DFT results

[HSE06] InB3N4 [P3m1], (11-20) surface, 5.5 Å film (remark: doubtful: the cells may differ in a second way, such as a distortion that only some of them made, so their differences needn't come from the stated change): electron affinity (EA) = 3.68 eV
[LDA] Ga3Al2P3Sb2 [No. 160], (11-20) surface plane, 8.1 Å film: electron affinity (EA) = 4.25 eV
[PBEsol] KLi2AsBr6 [No. 148], (10-10) surface plane, 7.7 Å film: electron affinity (EA) = 5.05 eV
[HSEsol] SiN2 [Pa-3], (001) surface, 8.9 Å film: electron affinity (EA) = 1.94 eV
[r2SCAN] RbSrSb [No. 129], (100) surface plane, 14.0 Å film: electron affinity (EA) = 2.16 eV
[r2SCAN+D4] InGa3AlP5 [No. 8], (010) surface plane, 7.8 Å film: electron affinity (EA) = 4.08 eV
[PBEsol] Rb2LiRhBr6 [No. 164], (11-20) surface plane, 7.3 Å film: electron affinity (EA) = 4.04 eV
[optB88-vdW] VSe2 [P-6m2], sheet, 1 layer: electron affinity (EA) = 5.53 eV
[LDA] BaCaS2 [No. 194], (11-20) surface plane, 8.3 Å film: electron affinity (EA) = 1.60 eV
[r2SCAN] SrScCuSSe2 [No. 63], (110) surface plane, 7.5 Å film: electron affinity (EA) = 3.26 eV
[HISS] CrI3 [R-3], sheet, 1 layer: electron affinity (EA) = 4.55 eV
[r2SCAN+rVV10] Tl2MnCl2Br4 [I4/mmm], (101) surface, 17.1 Å film: electron affinity (EA) = 6.07 eV
[LDA] AgHg2AlS4 [No. 121], (100) surface plane, 14.4 Å film: electron affinity (EA) = 5.41 eV
[r2SCAN+D3(BJ)-ATM] MgHg2SSe2 [Cmc21], (010) surface, 3.6 Å film: electron affinity (EA) = 3.91 eV
[HSE06] BaInAlTe4 [No. 125], (101) surface plane, 8.1 Å film: electron affinity (EA) = 3.68 eV
[rMGGAC] SnSeTe [No. 62], (010) surface plane, 8.0 Å film: electron affinity (EA) = 4.45 eV
[HSE06] C3NH5Br, iodine-for-bromine substitution (IBr) in a sheet, 16.7% I (remark: doubtful: the cell isn't fully relaxed): electron affinity (EA) = 2.59 eV
[r2SCAN] KPdH [No. 63], (100) surface plane, 5.4 Å film: electron affinity (EA) = 1.67 eV
[LDA] SrIn2I4 [No. 12], (100) surface plane, 12.2 Å film: electron affinity (EA) = 3.43 eV
[r2SCAN+SOC] In2AlAs2Sb [No. 119], (100) surface plane, 8.6 Å film: electron affinity (EA) = 3.89 eV
[vdW-DF3-opt1] lizardite (Mg3H4Si2O9) [No. 157], two-dimensional structure, 1 layer (remark: doubtful): electron affinity (EA) = 1.44 eV
[r2SCAN] Cs2AgRhF6 [No. 225], (110) surface plane, 9.3 Å film: electron affinity (EA) = 4.18 eV
[HSE06] SrSiAs2, (110) film, about 10 Å thick (on the ordered crystal's own axes): electron affinity (EA) = 2.92 eV
[r2SCAN] ScGaN2 [No. 8], (010) surface plane, 6.7 Å film: electron affinity (EA) = 2.30 eV
[TASK] In3Ga2P5 [Imm2], (010) surface, 10.1 Å film: electron affinity (EA) = 3.23 eV
[HSE06] CaZnOS [No. 186], (11-20) surface plane, 5.6 Å film: electron affinity (EA) = 2.10 eV
[r2SCAN+D3(BJ)-ATM] CdSnO3 [No. 62], (100) surface plane, 11.2 Å film: electron affinity (EA) = 5.18 eV
[HISS] MnSe2O5 [No. 15], (001) surface plane, 7.6 Å film: electron affinity (EA) = 2.32 eV
[HISS+SOC] BaCa3Ge2 [Pmc21], (010) surface, 9.0 Å film: electron affinity (EA) = 2.37 eV
[HSEsol] KLi2AcBi2 [P-3m1], (11-20) surface, 7.3 Å film: electron affinity (EA) = 2.86 eV
[HSE03] PdSeO3, hydrogen-for-oxygen substitution (HO) (3-fold site) in a sheet, 1 in 18 (remark: doubtful): electron affinity (EA) = 4.60 eV
[r2SCAN] LaBS3 [No. 11], (100) surface plane, 10.0 Å film: electron affinity (EA) = 3.91 eV